First-principles data

compound, symmetry, experimental value, functional, result
orthorhombic Ni3Cd3AlAs, "Pmm2, No. 25", -, PBEsol, density of states within about 0.2 eV of the Fermi level 0.377 states/eV per atom
B20 CoSi, P213, "a = 4.444 Å (cubic), density = 6.6 g/cm³ (cubic)", r2SCAN, lattice constant a 4.383 Å; density 6.864 g/cm³; mean distance to the nearest neighbour 2.294 Å